Q: What does rev-vdW-DF2 give for the BH<sub>3</sub> adsorbate on Rh(211) precovered with acetylacetonate (acac) at an areal density of 1.7 nm⁻² (1.78 nm² cell, acac: acetylacetonate) (remark: this method missed its lab check on clean surfaces)?
A: The E<sub>ads</sub> (negative if bound) is -2.71 eV.

Q: What does r2SCAN ΔSCF on r2SCAN+rVV10 geometries give for a C atom (bonded to 3 H and Al) of intact adsorbed AlMeCl2 on adsorbate-free (111) surface of CoSi<sub>2</sub> with Si/Co/Si as its top three atomic layers (coverage = 0.91/nm2) (remark: its lab check passed, but had no case like this; at best metastable, as a reacted form is lower)?
A: The C 1s core-level binding energy (CLBE, Fermi-level reference, aligned to one measured peak) is 283.03 eV.

Q: What does HSE06 give for a Zn-for-Ga substitution neighboring a H interstitial defect (Zn<sub>Ga</sub>–H<sub>i</sub>) in zinc-blende gallium monophosphide in F-43m, #216 (lowest-energy configuration for each charge state) (remark: the pair may not be bound; not checked against measurements)?
A: The (0/2−) CTL above the VBM is 1.98 eV, the dε(0/-2)/dP, referenced to the VBM is -19 meV/GPa and the pressure coefficient of the energy separation from the (0/-2) level up to the CBM is 0 meV/GPa.

Task: estimate the r2SCAN result for Ga at the Σ17 (530)[001] symmetric tilt boundary in bcc Mo (solute swapped for a Mo atom 3.0 Å from the plane of the boundary, one per 0.87 nm² of boundary area) (remark: this method missed its lab check).
Answer: impurity segregation energy with respect to the substitutional position in bulk Mo (negative = attractive) -0.25 eV

Q: What does r2SCAN on HSE06 geometries give for a B-for-Ga substitution neighboring Ga on the As site (B<sub>Ga</sub>–Ga<sub>As</sub>) in zinc-blende gallium monoarsenide in F-43m, #216 (charge +1, spin 1/2, about Cs symmetry, nucleus: As with 4 Ga at 2.45 to 2.48 Å, 3.79 Å from the atom with the most spin, mean of 2 alike) (remark: probably depends on the cell's size)?
A: The C<sub>Q</sub>(⁷⁵As) is 30.5 MHz and the net spin within the atom's Voronoi cell is 0.032 electrons.

Q: What does PBEsol on rescaled r2SCAN geometries give for a free-standing 3.11 nm thick (0001) film of trigonal Al<sub>3</sub>Pt<sub>2</sub> in P-3m1, #164 (30 atomic layers thick, Al surface and Pt subsurface layers on each side, 0.97 Å apart before relaxation) (remark: not checked against measurements)?
A: The energy per atom relative to the bulk crystal at 0 K is 0.103 eV per atom and the effective surface energy γ<sub>eff</sub> at 0 K (excess energy per nominal area) is 1.61 J m-2.

Q: What does HSE06 give for a-In-Sn-Zn-O (In:Sn:Zn = 4:1:1) containing an H_i defect (sample mean) (remark: a learned potential made the glass; not checked against measurements; the RPA puts such levels lower in energy)?
A: The (+1/-1) transition level below the conduction band minimum (most stable site for each charge state, hydride only for charge -1) is -1.36 eV.

Q: What does r2SCAN on HSE06 geometries give for an Al-for-Hf substitution neighboring a Ti-for-Hf substitution (Al<sub>Hf</sub>–Ti<sub>Hf</sub>) in HfZrO<sub>4</sub> (hafnium zirconate) in Pc, #7 (polar orthorhombic phase, Hf and Zr in alternate (001) planes, charge -2, spin 1/2, about C1 symmetry, nucleus: Ti with 6 O at 1.98 to 2.19 Å, part of the defect and with the most spin)?
A: The net spin within the atom's Voronoi cell is 0.871 electrons.

Task: estimate the r2SCAN result for C on O's site in MgO in Fm-3m (net spin 2 μB at charge +2 and 3 μB at charge +1) (remark: one charge is never the lowest (negative U); the carrier changes its orbital on the way; one vibration describes it poorly; from an extrapolated curve; such barriers missed their lab check, and real ones can be far lower).
Answer: classical electron capture barrier at charge +2 from the configuration coordinate diagram 0.02 eV and classical hole trapping barrier from configuration-coordinate potential energy curves, defect charge +1 before capture 0.95 eV

Q: What does r2SCAN give for B on Al's site next to S on N's site in wurtzite AlN in P63mc (in its lowest form at each charge) (remark: not checked against measurements)?
A: The defect relaxation volume in charge state +1 at E<sub>F</sub> = E<sub>VBM</sub> is 2.3 Å3, the Ω<sub>rel</sub> for q = +1 with E<sub>F</sub> at the conduction-band minimum is 9.1 Å3, the formation energy shift per percent of tensile biaxial (001) strain, q = +1, at E<sub>F</sub> = E<sub>V</sub> is 39 meV/%, the strain derivative of the defect formation energy for uniaxial stress along [100] (tensile strain positive), charge state +1, E<sub>F</sub> at the VBM, minimum over defect orientations is -6 meV/% and the formation energy change per unit tensile strain under [100] uniaxial stress, highest value over orientations, q = +1, E<sub>F</sub> at the valence band maximum is 53 meV/%.

Task: estimate the transition-state theory with Eckart tunneling on ωB97M-V//ωB97X-D3(BJ) result for the gas-phase ligand exchange MoH2(EtCp)2 + AlH3 → MoH3(EtCp) + AlH2(EtCp) (remark: not checked against measurements; in ωB97M-V at 300 °C it's limited by the products' separation, so only an upper bound; needs a change of spin, so may be far slower).
Answer: log10 of the high-pressure-limit rate constant (cm³ molecule⁻¹ s⁻¹) for the triplet pathway at 100 °C -37.7, log10 of the high-pressure-limit rate constant (cm³ molecule⁻¹ s⁻¹) for the triplet pathway at 200 °C -30.6, log10 of the high-pressure-limit rate constant (cm³ molecule⁻¹ s⁻¹) for the triplet pathway at 300 °C -26.0 and log10 of the high-pressure-limit rate constant (cm³ molecule⁻¹ s⁻¹) for the triplet pathway at 400 °C -22.8

Q: What does r2SCAN ΔSCF give for an N atom (bonded to 6 Ti at 2.04 to 2.26 Å; 2.0 Å from the defect's centre; 4.3 Å into the electrode from the electrode's other outer plane) at interstitial H (3.3 Å into the electrode from the electrode's outer plane) in a stack of TiN(001)/m-ZrO<sub>2</sub>(010)/TiN(001) (+5.5 O/nm²) (remark: atoms' shifts narrowly missed their lab check; one small model of the interface; a lower structure may be missing)?
A: The N 1s binding energy shift with respect to the same atom without the defect is -0.19 eV.